Computed values

crystal  functional  result
Mg-doped Cu(110) (one substitutional dopant, site 3.7 Å below the surface)  rev-vdW-DF2  height of Mg above the clean surface's top atoms -3.68 Å; displacement of Mg from the lattice site 0.06 Å; distance from Mg to the nearest Cu 2.58 Å; Bader charge of Mg 1.50 e; largest displacement of a host atom 0.12 Å
Mg-doped Nb(110) (one substitutional dopant, site 2.2 Å below the surface)  rev-vdW-DF2  height of Mg above the clean surface's top atoms -2.25 Å; displacement of Mg from the lattice site 0.01 Å; distance from Mg to the nearest Nb 2.87 Å; Bader charge of Mg 1.43 e; largest displacement of a host atom 0.10 Å
substitutional Mg at the Al site 2.2 Å below the Al/Ir-terminated IrAl(110) surface  rev-vdW-DF2  height of Mg above the clean surface's top atoms -2.25 Å; displacement of Mg from the lattice site 0.00 Å; distance from Mg to the nearest Ir 2.58 Å; distance from Mg to the nearest Al 2.98 Å; Bader charge of Mg 1.53 e; largest displacement of a host atom 0.08 Å
one magnesium atom incorporated on the silicon sublattice of CoSi at 0.6 Å below the Co/Si-terminated (100) face  rev-vdW-DF2  height of Mg above the clean surface's top atoms -0.29 Å; displacement of Mg from the lattice site 0.37 Å; distance from Mg to the nearest Co 2.41 Å; distance from Mg to the nearest Si 2.67 Å; Bader charge of Mg 1.45 e; largest displacement of a host atom 0.28 Å